Crystal	System	Theory	Remark	Result
clean tungsten (110) surface	reaction EtSH → SEt* + H* (by S-H scission; EtSH = ethanethiol), at a gas pressure of 10 Pa, in a 1.13 nm² simulation cell	transition-state theory on optB88-vdW//r²SCAN+rVV10	r2SCAN+rVV10 missed its lab check on sticking probabilities; an upper limit; no saddle was found	log₁₀ of the net reaction rate per surface site (s⁻¹) at 150 °C, side reactions ignored 4.5; log₁₀ of the net reaction rate per surface site (s⁻¹) at 250 °C, side reactions ignored 4.5; log₁₀ of the net reaction rate per surface site (s⁻¹) at 350 °C, side reactions ignored 4.4; log₁₀ of the net reaction rate per surface site (s⁻¹) at 450 °C, side reactions ignored 4.4
otherwise H-terminated Si(001)-(2×1)	reaction Ge2H6(g) → GeH3* + GeH3* (dissociative adsorption; GeH3 goes to the Si atom and GeH3 to the P atom) at the two atoms of one dimer (bare Si and bare P), 2.36 nm² supercell	RPBE//r²SCAN+rVV10	r2SCAN+rVV10 missed its lab check on barriers	activation energy from the adsorbed state 0.47 eV; E_TS − E(separated reactants) 0.84 eV; reverse barrier height E_b,rev 0.80 eV; overall reaction barrier, maximum energy rise from any state to a subsequent state 0.84 eV